Calculated properties

MgCd2ZnTe2S2 (space group P1) by PW91 (remark: doubtful: it includes the strain energy of another functional's geometry) -> ΔE_mix vs. I-4 MgCd2ZnTe4 and I-4 MgCd2ZnS4 24.85 meV per atom